Calculations on monoclinic La$_4$SnSeS$_2$ (P2/m) with r2SCAN+rVV10 yield a bulk modulus of 71 GPa.
Calculations on Ba2CmTiO6 (Fm-3m) with DFT-r2SCAN yield a nearest neighbours (Ti–O) of 1.97 Å, a nearest neighbours (Cm–O) of 2.22 Å and a nearest neighbours (Ba–O) of 2.97 Å.
Calculations on Cs2NdTbTe4 (P-3m1) with DFT-HSE06 (remark: 4f levels left out) yield a calculated least direct gap of 2.63 eV, a calculated band gap with spin-orbit coupling of 1.60 eV and a calculated least direct gap with spin-orbit coupling of 2.45 eV.
Calculations on orthorhombic NaMg$_2$TcN$_4$ (Pmn2$_1$) with DFT-r2SCAN yield an elastic constant (C44) of 38.8 GPa, an elastic constant (C55) of 57.6 GPa and an elastic constant (C66) of 59.3 GPa.